At the hybrid DFT (HSE06) level, a ruthenium substitutional on indium (RuIn) in InP (charge state +1) (remark: from a small supercell, whose images affect the defect strongly) shows a distance between Ru and its 4 nearest P neighbours of 2.29 Å and a spring constant along the Ru–P axis for each of the 4 nearest P atoms of 8.4 eV/Å².